We ran rMS-RPBEl on HfMnCoRh [F-43m] (under uniaxial strain of -0.5% in the [001] direction) and found that its net magnetic moment is 1.29 μB/atom.

We ran MACE-MPA-0 (machine-learned potential) on CaLa2PbO6 [R-3] and found that its formation energy is -2.73 eV/atom.

When K2HgTiSe4 [I-42m] is calculated with LDA, the formation energy is -0.97 eV/atom.

When InZnVF6 [P312] (AFM, alternating (10-11) planes) is calculated with r²SCAN, the net magnetic moment is 0.00 μB/atom.

We ran HSE12+SOC on NbW2Ge2Si4 [Fmm2] (-2.25% strain along the [010] axis, no transverse cell relaxation) and found that its density of states within about 0.2 eV of the Fermi level is 0.218 states/eV per atom.

When Nb3Zr3VBi2 [P-62m] is calculated with r²SCAN, the formation energy is -0.16 eV/atom.

We ran GGA-PBEsol on VFeCoGa [P4_222] and found that its density of states within about 0.4 eV of the Fermi level is 0.844 states/eV per atom, its spin polarisation near the Fermi level is 29.81 % and its largest spin moment on one atom is 0.811 μB.

We ran SCAN on Ca2N2S [C2/c] (remark: doubtful: it includes the strain energy of another functional's geometry) and found that its formation energy is -1.31 eV/atom.

We ran BEEF-vdW on MoP2 [Cmc2_1] (under an applied pressure of 3 GPa) and found that its volume is 14.6 Å³/atom.

When MgCdHg2Se4 [P-1] (-2.4% biaxial strain in the (010) plane) is calculated with GGA-PBEsol, the mean electron effective mass is 0.39 m_e.

When Ni2Nb2Si3Ge [P4mm] (in the Ni2Mo2Si3Ge lattice) is calculated with r²SCAN, the mean distance to the nearest neighbour is 2.490 Å and the mean distance from the Nb site to its 14 nearest neighbours is 2.814 Å.

When a two-dimensional structure of InSe is calculated with GGA-PBEsol, the calculated smallest direct gap is 1.718 eV.

When Zn3Al3Si2TaO14 [P321] is calculated with evGW0@r²SCAN, the calculated band gap is 5.94 eV.

We ran PBEsol+SOC on Sc2MoO6 [I-42m] and found that its hole mass (harmonic mean over directions) is 1.889 m_e.

We ran SevenNet-0 (machine-learned potential) on Li2Al2SiS6 [Cc] and found that its bulk modulus is 27 GPa.

We ran HSE12 on SrSn2Te3 [P-3m1] and found that its mean electron effective mass is 0.19 m_e.